First-principles data

With PBEsol, we obtain for the (001) facet of Ti₂VC₂ (C2/m) (5.5 Å slab) a surface energy of 2.74 J/m².

With PBEsol, we obtain for the point defect As_P in EuPdP (P6₃/mmc) (on 1 of 8 sublattice sites) a lattice constant a of 4.128 Å, a lattice constant c of 8.100 Å, a mean distance from the doped site to its 3 nearest neighbours of 2.459 Å and a change in volume per atom of 0.916 %.

Calculations on S substituting for Cl in LiH2OCl (Pmma) (1 in 8) with HSE06 yield a lattice constant a of 5.852 Å, a lattice constant b of 3.905 Å, a lattice constant c of 5.020 Å, a mean distance from the doped site to its 2 nearest neighbours of 2.167 Å and a change in volume per atom of 0.707 %.

Calculations on the neutral point defect V_Al (site 3 of 4) in InGa₂Al₅N₈ (Pmm2) (supercell of 32 atoms) with PBEsol (remark: doubtful) yield a net spin moment of the cell of 0.177 μB and a largest spin moment on one atom of 0.022 μB.

Calculations on the (100) facet of PtNi₈ (I4/mmm) (7.5 Å slab) with r2SCAN yield a surface energy of 2.33 J/m².

Calculations on fluorite-type nickel disilicide with HSE06 yield a density of states within about 0.4 eV of the Fermi level of 0.249 states/eV per atom.

With HSE06, we obtain for the point defect Bi_Pb in MgPbSn₂Te₄ (P2/m) (on 1 of 4 sublattice sites) (remark: doubtful) a net spin moment of the cell of 1 μB and a largest spin moment on one atom of 0.278 μB.

With PBEsol, we obtain for the point defect Rb_Ba in Ba₂LaTaO₆ (C2/m) (12.5% Rb substitution) a computed widest gap near the Fermi level of 3.714 eV and a computed gap between filled and empty levels of 0.000 eV.

With rVV10, we obtain for a two-dimensional (2D) nanosheet of TaMoSe₄ (Pmma) (1-layer slab) a cleavage energy of 0.48 J/m².

Calculations on a two-dimensional (2D) nanosheet of Bi₅SbS₄Te₅ (Cm) (2L) with HSE06+D3(BJ) yield a computed smallest direct gap of 1.388 eV.

With r2SCAN+D3(BJ)-ATM+SOC, we obtain for Mg₂CdZn₂Te₅ (I4̄m2) (remark: doubtful: it includes the strain energy of another functional's geometry) an energy of formation of -0.71 eV per atom.

Calculations on Mn₂Fe₄Ni (R3̄m) with r2SCAN yield a bulk modulus of 300 GPa.

With HSE06, we obtain for the point defect Zn_Ga (next to 1 P and 3 Sb) in Ga₄Al₂P₃Sb₃ (Pm) (on 1 of 8 sublattice sites) a substitution energy of 0.54 eV.

With HISS, we obtain for Co₂Pt₂Ni₅ (C2/m) a net moment of 1.02 μB per atom.

Calculations on TaRu3Si2 (P4/mmm) with HSE06 yield a volume of 13.3 Å³ per atom.

With PBEsol+DMFT, we obtain for the (110) surface of ScNi2Zn (P4/mmm) (4.4 Å film) a largest lasting moment of a d shell in the paramagnet of 0.048 μB, a largest instantaneous moment of a d shell of 0.963 μB and a mass enhancement of the quasiparticles of 1.150.

Calculations on the (001) facet of Ta₂Pt₄Ni₃ (C2/m) (22.6 Å slab) with PBEsol yield a density of states within about 0.2 eV of the Fermi level of 0.819 states/eV per atom.

Calculations on a sheet of ScSCl (Pmmn) (3 layers) with rev-vdW-DF2 yield an ionization potential of 6.89 eV.

With r2SCAN, we obtain for MoZr2N3 (P21/m) an energy of formation of -1.40 eV per atom.

With HSE06, we obtain for the point defect In_Si (3-fold site) in Yb₃Si₅ (P31m) (on 1 of 15 sublattice sites) (remark: doubtful) a density of states within about 0.4 eV of the Fermi level of 0.375 states/eV per atom.

With MS-B86bl, we obtain for rhombohedral nickel carbide a density of states within about 0.4 eV of the Fermi level of 0.610 states/eV per atom.

Calculations on GaSnTe (R3̄m) with rVV10 yield a lowest optical phonon at the zone centre (negative if imaginary) of 31.97 cm⁻¹.

Calculations on Zr substituting for Pu in PuH3 (P-3m1) (1 in 12) with SevenNet-0 (machine-learned potential) yield a substitution energy of 1.55 eV.

Calculations on the (11-20) surface of Ni2CuAl2 (R3m) (5.3 Å film) with HSE03 yield a computed band gap of 0.00 eV.

With PBEsol, we obtain for the (010) surface of Ag2SiSeTe2 (Cmc21) (11.1 Å film) an electron affinity of 4.45 eV.

With PET-OMat-S (machine-learned potential), we obtain for the (001) facet of plutonium dodecaboride (Fm3̄m) (7.4 Å slab) a surface energy of 3.36 J/m².

Calculations on the (112̄0) facet of CrZrCN (R3m) (6.3 Å slab) with HSE06 (remark: not the ground state; doubtful: it includes the strain energy of another functional's geometry) yield a surface energy of 3.55 J/m².

Calculations on the neutral point defect Va_V (site 4 of 5) in V₁₁Ir (C2/m) (24-atom supercell, V-rich conditions) with SOGGA (remark: doubtful: it includes the strain energy of another functional's geometry) yield a defect formation energy of 3.63 eV.

Calculations on the neutral point defect Sc_Zr in ScZr₂Au₆ (C2/m) (27-atom simulation cell, with respect to the elemental phases) with PET-OMAD-S (machine-learned potential) yield a defect formation energy of -0.57 eV.

Calculations on the point defect Fe_Rh in CaRh₄P₃ (P4/mmm) (on 1 of 16 sublattice sites) with TM yield a density of states within about 0.4 eV of the Fermi level of 0.356 states/eV per atom.

Calculations on the neutral point defect V_Nb (site 3 of 3) in Nb₅TiC₆ (C2/m) (supercell of 36 atoms) with PBEsol yield a density of states within about 0.4 eV of the Fermi level of 0.306 states/eV per atom.

Calculations on SrCa₂As₂P (Amm2) with MACE-MPA-0 (machine-learned potential) yield a transverse speed of sound in a polycrystal of 2.811 km/s and an elastic Debye temperature of 309.3 K.